Computed values

r²SCAN with semicore states gives an O atom (bonded to 3 Ga at 1.86 to 1.94 Å) in a-GaZnO (Ga:Zn = 5:1) (pristine structure from quench run 3) (remark: such values missed their lab check; a learned potential made the glass; the sign means little, as η is near 1) a ¹⁷O C_Q of -5.13 MHz.

r²SCAN with semicore states predicts that an O atom (bonded to 2 In and 1 Ga at 1.85 to 2.18 Å) in amorphous In-Ga oxide (In:Ga = 2:1) (defect-free, quenched sample 5) (remark: such values missed their lab check; a learned potential made the glass) has a ¹⁷O C_Q of 4.71 MHz.

LAK on r²SCAN geometries gives an O atom (bonded to 1 In and 3 Ga; 2.80 Å from the defect) at interstitial H (charge -1; as H on metal; nearest metals Ga at 1.7 Å, In at 2.1 Å, Ga at 2.5 Å, Ga at 3.1 Å and Ga at 3.4 Å) in a-InGaO (In:Ga = 1:2) (remark: such values missed their lab check; a learned potential made the glass; usually not the lowest form at this charge) a ¹⁷O C_Q of 1.28 MHz.

LAK on r²SCAN geometries gives an O atom (bonded to 3 In and 1 Ga; 2.66 Å from the defect) at interstitial H (charge +1; as a hydroxyl; nearest metals Ga at 2.2 Å, In at 2.6 Å, In at 2.6 Å, In at 2.7 Å and In at 2.7 Å) in a-InGaO (In:Ga = 3:1) (remark: such values missed their lab check; a learned potential made the glass) a ¹⁷O C_Q of 2.63 MHz.

LAK on r²SCAN geometries gives an O atom (bonded to 1 Ga and 3 Zn; 3.05 Å from the defect) at an O vacancy holding one H (charge -1; as H on metal; the missing O was bonded to 1 Ga and 3 Zn; nearest metals Ga at 1.8 Å, Zn at 2.1 Å, Zn at 2.2 Å, Zn at 2.8 Å and Zn at 3.2 Å) in amorphous Ga-Zn oxide (Ga:Zn = 1:2) (remark: such values missed their lab check; a learned potential made the glass; metals trap two of the electrons, and in HSE06 such forms are almost never as stable as charge +1) a ¹⁷O C_Q of -2.92 MHz.

r²SCAN predicts that an O atom (neighbours Zn at 1.99 Å (which has 4 O), Zn at 2.00 Å (4 O), In at 2.09 Å (4 O), In at 2.23 Å (5 O); 2.73 Å from the defect) at interstitial H (charge -1; as H on metal; nearest metals In at 1.8 Å, Zn at 2.7 Å, In at 2.8 Å, Zn at 2.9 Å and Zn at 2.9 Å) in a-InZnO (In:Zn = 1:5) (remark: such values missed their lab check; a learned potential made the glass; usually not the lowest form at this charge; includes a lasting rearrangement of the glass) has a ¹⁷O C_Q of 3.10 MHz and an EFG tensor asymmetry of 0.40.

r²SCAN predicts that an O atom (bonded to 1 In and 3 Zn; 2.95 Å from the defect) at interstitial H (charge -1; as H on metal; nearest metals Zn at 1.8 Å, Zn at 1.8 Å, Zn at 2.5 Å, Zn at 2.7 Å and In at 3.0 Å) in amorphous mixed oxide of indium, gallium and zinc in the atomic proportions 1:1:2 (remark: such values missed their lab check; a learned potential made the glass; usually not the lowest form at this charge) has a ¹⁷O C_Q of 3.07 MHz and an EFG tensor asymmetry of 0.27.

HSE06 on r²SCAN geometries gives an O atom (bonded to 3 In; to 4 In without the defect; 3.82 Å from the defect) at interstitial H (charge +1; as a hydroxyl; nearest metals Zn at 2.6 Å, In at 2.7 Å, In at 3.0 Å, In at 3.0 Å and In at 3.0 Å) in amorphous In-Ga-Zn oxide (In:Ga:Zn = 2:1:1) (remark: such values missed their lab check; a learned potential made the glass; includes a lasting rearrangement of the glass) a ¹⁷O C_Q of 4.53 MHz.